Simulation summary

crystal & space group & case & method & mean ε$_{trans}$ [%] \\
\hline
FeMnAs & P4/nmm & +3% uniaxial strain parallel to [110] & DFT (PBE) & -0.512 \\
Ga$_{2}$Sr & P6/mmm & -3% uniaxial strain parallel to [1$\bar{1}$00] & DFT (r2SCAN) & 0.464 \\
Mo$_{2}$S$_{3}$Se & P3m1 & -2% uniaxial strain parallel to [0001] & PBE+D3(BJ) & 0.104 \\
cassiterite (SnO$_{2}$) & - & +0.8% uniaxial strain parallel to [001] & DFT (PBEsol) & -0.290 \\
Mo$_{2}$Hf$_{2}$CN$_{3}$ & P$\bar{6}$m2 & +3% uniaxial strain parallel to [11$\bar{2}$0] & DFT (PBEsol) & -0.677 \\
AlB2-type Al$_{2}$Th & - & -1.2% uniaxial strain parallel to [0001] & DFT (r2SCAN) & 0.307 \\
Ti$_{2}$Hf$_{2}$CN$_{3}$ & R$\bar{3}$m & +4.5% uniaxial strain parallel to [0001] & DFT (PBE) & -1.012 \\
InGaPAs & P3m1 & +2.25% uniaxial strain along [0001] & DFT (PBEsol) & -0.424 \\